{"formula": "gallium monoxide(110) surface", "sg": "Imm2", "case": "11.5 Å thick", "xc": "r²SCAN", "mean nearest-neighbour distance [Å]": 1.864, "slab thickness between the outermost nuclei [Å]": 10.43, "shortest interatomic distance [Å]": 1.807}
{"formula": "Pt₃NiO₈", "sg": "R3̄m", "case": "two-dimensional crystal, number of layers: 1", "xc": "r2SCAN+rVV10", "mean nearest-neighbour distance [Å]": 1.947, "thickness between the outermost atoms [Å]": 1.985, "unit-cell parameter a [Å]": 6.049}
{"formula": "RhNiCu₂(112̄0) surface", "sg": "R3̄m", "case": "5.1 Å thick", "xc": "r²SCAN", "mean nearest-neighbour distance [Å]": 2.419, "slab thickness between the outermost nuclei [Å]": 3.885, "shortest interatomic distance [Å]": 2.318}
{"formula": "Ti₂VC(112̄0) surface", "sg": "P6₃/mmc", "case": "4.4 Å thick", "xc": "r²SCAN", "mean nearest-neighbour distance [Å]": 2.088, "slab thickness between the outermost nuclei [Å]": 3.008, "shortest interatomic distance [Å]": 2.013}
{"formula": "Mg₃NiIn₃Ge₂(101̄0) surface", "sg": "P6̄2m", "case": "12.5 Å thick", "xc": "r²SCAN", "mean nearest-neighbour distance [Å]": 2.729, "slab thickness between the outermost nuclei [Å]": 10.61, "shortest interatomic distance [Å]": 2.664}
{"formula": "TiIr₈(110) surface", "sg": "I4/mmm", "case": "17.2 Å thick", "xc": "r²SCAN", "mean nearest-neighbour distance [Å]": 2.675, "slab thickness between the outermost nuclei [Å]": 15.22, "shortest interatomic distance [Å]": 2.619}
{"formula": "ScHf₄Zn₅(110) surface", "sg": "P4/mmm", "case": "6.9 Å thick", "xc": "r²SCAN", "mean nearest-neighbour distance [Å]": 2.801, "slab thickness between the outermost nuclei [Å]": 4.897, "shortest interatomic distance [Å]": 2.748}
{"formula": "Np2Rh2In", "sg": "P4/mbm", "case": "(100) surface, 11.2 Å film", "xc": "PBEsol", "mean nearest-neighbour distance [Å]": 2.734, "slab thickness between the outermost nuclei [Å]": 9.651, "shortest interatomic distance [Å]": 2.697}
{"formula": "MoMn2Ga", "sg": "Fm-3m", "case": "(110) surface, 8.2 Å film", "xc": "r²SCAN", "remark": "doubtful", "mean nearest-neighbour distance [Å]": 2.602, "slab thickness between the outermost nuclei [Å]": 6.694, "shortest interatomic distance [Å]": 2.537}
{"formula": "La₃Cu(110) surface", "sg": "P4/mmm", "case": "5.1 Å thick", "xc": "r²SCAN", "mean nearest-neighbour distance [Å]": 2.968, "slab thickness between the outermost nuclei [Å]": 2.910, "shortest interatomic distance [Å]": 2.896}
{"formula": "Cs₂TiBr₅I(100) surface", "sg": "I4mm", "case": "15.3 Å thick", "xc": "HSE06", "mean nearest-neighbour distance [Å]": 2.818, "slab thickness between the outermost nuclei [Å]": 15.29, "shortest interatomic distance [Å]": 2.456}
{"formula": "Rh₃Sn(100) surface", "sg": "I4/mmm", "case": "5.9 Å thick", "xc": "r²SCAN", "mean nearest-neighbour distance [Å]": 2.672, "slab thickness between the outermost nuclei [Å]": 4.381, "shortest interatomic distance [Å]": 2.635}
{"formula": "HfTi₃Cu₂(110) surface", "sg": "P4mm", "case": "4.2 Å thick", "xc": "r²SCAN", "mean nearest-neighbour distance [Å]": 2.483, "slab thickness between the outermost nuclei [Å]": 2.113, "shortest interatomic distance [Å]": 2.443}
{"formula": "HfCu₂(112̄0) surface", "sg": "P6/mmm", "case": "8.4 Å thick", "xc": "r²SCAN", "mean nearest-neighbour distance [Å]": 2.546, "slab thickness between the outermost nuclei [Å]": 6.364, "shortest interatomic distance [Å]": 2.387}
{"formula": "Ru4PdSi5", "sg": "P4/mmm", "case": "(110) surface, 8.2 Å film", "xc": "r²SCAN", "mean nearest-neighbour distance [Å]": 2.451, "slab thickness between the outermost nuclei [Å]": 6.377, "shortest interatomic distance [Å]": 2.363}
{"formula": "Heusler TiNi2Ga", "sg": "Fm-3m", "case": "(110) surface, 4.1 Å film", "xc": "r²SCAN", "mean nearest-neighbour distance [Å]": 2.396, "slab thickness between the outermost nuclei [Å]": 2.116, "shortest interatomic distance [Å]": 2.368}
{"formula": "ZrSn₂S₆", "sg": "P3̄1m", "case": "two-dimensional crystal, 3-layer stack", "xc": "HSE06+D3", "mean nearest-neighbour distance [Å]": 2.558, "thickness between the outermost atoms [Å]": 15.24, "average interlayer spacing [Å]": 6.168}
{"formula": "HfTa₂Al₂(101) surface", "sg": "P4/mbm", "case": "10.8 Å thick", "xc": "r²SCAN", "mean nearest-neighbour distance [Å]": 2.668, "slab thickness between the outermost nuclei [Å]": 9.613, "shortest interatomic distance [Å]": 2.537}
{"formula": "Ru₃PtGa₄(101̄0) surface", "sg": "R3̄m", "case": "6.1 Å thick", "xc": "r²SCAN", "mean nearest-neighbour distance [Å]": 2.532, "slab thickness between the outermost nuclei [Å]": 4.949, "shortest interatomic distance [Å]": 2.446}
{"formula": "Al₃PAsSb(100) surface", "sg": "C222₁", "case": "8.7 Å thick", "xc": "r²SCAN", "mean nearest-neighbour distance [Å]": 2.446, "slab thickness between the outermost nuclei [Å]": 7.278, "shortest interatomic distance [Å]": 2.380}
{"formula": "CsTlCu₂Cl₄(010) surface", "sg": "I222", "case": "4.0 Å thick", "xc": "HSE06", "mean nearest-neighbour distance [Å]": 2.396, "slab thickness between the outermost nuclei [Å]": 2.445, "shortest interatomic distance [Å]": 2.112}
{"formula": "SrPdCuAsSb(100) surface", "sg": "P4/nmm", "case": "4.5 Å thick", "xc": "r²SCAN", "mean nearest-neighbour distance [Å]": 2.671, "slab thickness between the outermost nuclei [Å]": 2.748, "shortest interatomic distance [Å]": 2.506}
{"formula": "Ti₅Mn₄Cu(110) surface", "sg": "P4/mmm", "case": "4.2 Å thick", "xc": "PBEsol", "mean nearest-neighbour distance [Å]": 2.378, "slab thickness between the outermost nuclei [Å]": 2.232, "shortest interatomic distance [Å]": 2.334}
{"formula": "Au₃GaSn(001) surface", "sg": "P2₁/m", "case": "8.6 Å thick", "xc": "r²SCAN", "mean nearest-neighbour distance [Å]": 2.598, "slab thickness between the outermost nuclei [Å]": 7.342, "shortest interatomic distance [Å]": 2.505}